formula & space group & functional & calculated electronic band gap [eV] \\
\hline
La2GaAlN4 & I-4 & r²SCAN & 2.53 \\
calcium palladium tin oxide Ca16PdSn15O48 & R3, rhombohedral & B3LYP & 4.31 \\
yttrium rhenium oxide Y3ReO7 & C2221, orthorhombic & r²SCAN & 0.61 \\
vanadium sulfide VS & P63/mmc, hexagonal & HSE06 & 2.67 \\
lead hafnium oxide Pb7Hf3O20 & P2/c, monoclinic & HSE06 & 1.71 \\
strontium tungsten oxide Sr3WO6 & P21/c, monoclinic & HSE06 & 4.60 \\
zinc palladium telluride Zn15PdTe15 & Pmm2, orthorhombic & r²SCAN & 0.89 \\
Fe3Ni intermetallic & Cmmm, orthorhombic & r²SCAN & 0.00 \\